Formula & Symmetry & Method & Result \\
\hline
Ba3Al2Bi4 & C2/c & r2SCAN+rVV10 & Ba 5p PDOS per atom integrated over occupied states 6.0; DOS-weighted average of E − E_VBM over occupied Ba 5p states -14.06 eV; Al 3p PDOS per atom integrated over occupied states 2.0; Bi 6s PDOS per atom integrated over occupied states 1.7; DOS-weighted average of E − E_VBM over occupied Bi 6s states -10.62 eV; Bi 6p PDOS per atom integrated over occupied states 4.2 \\
CsAgBiBr6 & #5 & r2SCAN+rVV10 & Bi 6p PDOS per atom integrated over occupied states 2.0; Br 4p PDOS per atom integrated over occupied states 5.4; DOS-weighted average of E − E_VBM over occupied Br 4p states -1.64 eV \\
ZnH2C4O4 & C2/c & r²SCAN & Zn 3d PDOS per atom integrated over occupied states 9.9; DOS-weighted average of E − E_VBM over occupied Zn 3d states -3.79 eV; H 1s PDOS per atom integrated over occupied states 0.7; DOS-weighted average of E − E_VBM over occupied H 1s states -4.97 eV; C 2p PDOS per atom integrated over occupied states 2.4; DOS-weighted average of E − E_VBM over occupied C 2p states -4.51 eV \\
CaGaAl & P4/nmm & r²SCAN & Ga 4s PDOS per atom integrated over occupied states 1.3; centroid of the occupied Ga 4s PDOS (E_F = 0) -6.26 eV; Ga 4p PDOS per atom integrated over occupied states 2.9; centroid of the occupied Ga 4p PDOS (E_F = 0) -2.58 eV; Al 3p PDOS per atom integrated over occupied states 2.2; centroid of the occupied Al 3p PDOS (E_F = 0) -4.05 eV \\